First-principles data

Compound, Case, Method, Remark, Result
Os adatom on W(100), -, r2SCAN+rVV10, the slab's magnetism may be an artefact, place-exchange energy with a surface atom 0.285 eV
the gas-phase dissociation Sc(tBu)Cl2⁻ → ScCl2⁻ + tBu, -, ωB97M-V//ωB97X-D3(BJ), not checked against measurements, 0 K dissociation energy 2.23 eV
hexagonal gallium(III) nitride, "vacancy-O pair (Va_{Ga}–O_{N}), overall spin moment 2 μB when the defect charge is 0, 1 μB when it is -1", HSE06, the spin is unsure, offset ΔQ of the potential energy curve minima for charge states 0 and -1 1.72 amu^½ Å; maximum atomic displacement between charge states 0 and -1 0.12 Å
c-silicon, "O-Zn pair (Oᵢ–Zn_{Si}), total magnetic moment 0 μB for q = 0 and 1 μB for q = -1, metastable configuration at q = 0", HSE06, such values missed their lab check, emission linewidth at 0 K for hole capture by the -1 charge state 0.13 eV
rutile GeO₂ (P42/mnm) with a 2.08% Sn fraction on the Ge sublattice (7.5×10²⁰ cm⁻³), "neutral dopants arranged periodically, fixed undoped r2SCAN cell, without spin-orbit interaction", r2SCAN, not checked against measurements, electron–dopant scattering potential (rms matrix element × cell volume) for states 0.62 Å⁻¹ apart and 1.07 eV from the band edge 9 eV Å³
amorphous SiO₂ slab bearing 4.1 OH per square nanometer of surface, "band of the antisymmetric Si-O stretch of O bonded to two Si (one mode per cell) at the reacting site after the step O-H* + SiMe3(OMe) → O-SiMe2(OMe)* + CH4, in-plane cell area of 1.5 nm²", PBEsol, "not checked against measurements; one small patch, and a learned potential made the glass; the product may have lower forms", IR band intensity per simulation cell (electric field along the surface normal) 280 km/mol
extra Mn atom in OSG (SiCOH) in which one quarter of the bridges are CH₂, "net charge +1, mean of the cells", r2SCAN, the glass is a bond-switching model, "Mn Bader charge, initial configuration of migration 0.91 e; initial-state total magnetic moment for migration 6 μ_B; d_min(Mn–X), X = any atom, migration initial state 2.22 Å; deformation energy of the glass, initial site of the hop 0.54 eV"
amorphous Ga-Zn oxide (Ga:Zn = 1:2), "O atom (neighbours Ga at 1.83 Å (which has 3 O), Ga at 1.88 Å (4 O), Zn at 1.96 Å (4 O); 3.01 Å from the defect) at an O vacancy holding one H (charge 0; as H on metal; the missing O was bonded to 2 Ga and 1 Zn; nearest metals Zn at 1.7 Å, Ga at 2.1 Å, Ga at 2.1 Å, Ga at 3.4 Å and Zn at 3.4 Å)", LAK on r2SCAN geometries, a learned potential made the glass; it may ionize in a larger cell; this form is never the stable one in HSE06, s-orbital spin population in the atom's PAW sphere 0.007 electrons; on-site p spin magnetisation within the PAW radius 0.042 electrons